Simulation summary

InBi2Se4 in R-3m, #166, two-dimensional structure, 1-layer by v2-sregTM → density of states within about 0.2 eV of the Fermi level 0.679 states/eV per atom
Ba6Mg2In(001) in Fmmm, #69, thickness t = 9.1 Å by r²SCAN (remark: doubtful) → density of states within about 0.2 eV of the Fermi level 1.150 states/eV per atom
Mg4Rh2SnGe(11-20) in P-6m2, #187, thickness t = 4.4 Å by HSE06 → density of states within about 0.2 eV of the Fermi level 0.645 states/eV per atom
Mg2LaSnGe(100) in I4mm, #107, thickness t = 13.2 Å by PBEsol → density of states within about 0.2 eV of the Fermi level 0.663 states/eV per atom
BaPb3(0001) in R-3m, #166, thickness t = 5.7 Å by HSE06 (remark: doubtful) → density of states within about 0.2 eV of the Fermi level 0.453 states/eV per atom
Y2IrNi(010) in P2_1/m, #11, thickness t = 8.1 Å by vdW-DF → density of states within about 0.2 eV of the Fermi level 0.644 states/eV per atom
Ru4Pt3 in I4/mmm, (110) surface, 9.5 Å film by HSE06 → density of states within about 0.2 eV of the Fermi level 0.804 states/eV per atom
HfPd8Al2(001) in Immm, #71, thickness t = 12.2 Å by MS-B86bl → density of states within about 0.2 eV of the Fermi level 0.329 states/eV per atom
LaCu2GaSn in P4/nmm, (100) surface, 4.4 Å film by r²SCAN+SOC → density of states within about 0.2 eV of the Fermi level 0.812 states/eV per atom
TaMo(100) in P4/nmm, #129, thickness t = 9.6 Å by HSE12s (remark: doubtful) → density of states within about 0.2 eV of the Fermi level 0.762 states/eV per atom
BaIr2BAs in I4mm, #107 by r²SCAN+SOC → density of states within about 0.2 eV of the Fermi level 0.282 states/eV per atom
V4Rh5(110) in I4/mmm, #139, thickness t = 11.3 Å by LDA → density of states within about 0.2 eV of the Fermi level 1.256 states/eV per atom, spin polarisation near the Fermi level 29.60 %, largest spin moment on one atom 1.391 μB
half-Heusler MgPdSb(110), thickness t = 11.1 Å by r²SCAN+SOC → density of states within about 0.2 eV of the Fermi level 0.373 states/eV per atom
RhNi3Al4 in P4/mmm, #123 by r²SCAN → density of states within about 0.2 eV of the Fermi level 0.361 states/eV per atom
La2Pd6In(10-11) in P-3m1, #164, thickness t = 7.7 Å by PBEsol → density of states within about 0.2 eV of the Fermi level 0.395 states/eV per atom
MoCoNi(11-20) in P3m1, #156, thickness t = 5.2 Å by TM → density of states within about 0.2 eV of the Fermi level 1.176 states/eV per atom, spin polarisation near the Fermi level -34.81 %, largest spin moment on one atom 1.565 μB
RuNi2Cu2 in R-3m, #166 by r²SCAN → density of states within about 0.2 eV of the Fermi level 0.791 states/eV per atom
La3Au2As4 in C2/m by r²SCAN+rVV10 → density of states within about 0.2 eV of the Fermi level 0.283 states/eV per atom
HfTi3P2 in I4mm, #107 by PBEsol → density of states within about 0.2 eV of the Fermi level 0.544 states/eV per atom, shear modulus (Hill average) 90.43 GPa, Young's modulus (Hill average) 229.7 GPa, elastic constant C11 242.3 GPa, elastic constant C12 143.2 GPa, elastic constant C13 98.59 GPa
CoNi2 in P-3m1, #164 by r²SCAN → density of states within about 0.2 eV of the Fermi level 1.007 states/eV per atom, mean Fermi velocity 3.583 10⁵ m/s, spin polarisation near the Fermi level -73.03 %, largest spin moment on one atom 1.897 μB
CaNbRh2 in P4/mmm, (110) surface, 6.7 Å film by r²SCAN+D3(BJ) → density of states within about 0.2 eV of the Fermi level 0.838 states/eV per atom
TiPd4Al3 in R-3m, (11-20) surface, 6.5 Å film by WC → density of states within about 0.2 eV of the Fermi level 0.558 states/eV per atom
Co2NiAl in I-4m2, #119 by HSE06 → density of states within about 0.2 eV of the Fermi level 0.372 states/eV per atom, spin polarisation near the Fermi level -27.16 %, largest spin moment on one atom 1.911 μB
MoNi2(001) in Cmcm, #63, thickness t = 6.2 Å by WC → density of states within about 0.2 eV of the Fermi level 0.849 states/eV per atom